Within ωB97M-V (Psi4), the insertion of GaCl into the H3C–SiH3 bond is found to have a reaction energy ΔE of 12.05 kJ/mol.